[DFT-PBE] Ga₂AlP₃ in Imm2, no. 44: energy relative to the Cm order with 39% unlike pairs = 0.504 meV/atom